HSE06 predicts that an Ir_Pb center in rock-salt lead monoselenide has a r_min(Ir–Se), charge state q = +1 of 2.52 angstrom and an iridium displacement from the lattice site in the +1 charge state of 0.01 angstrom.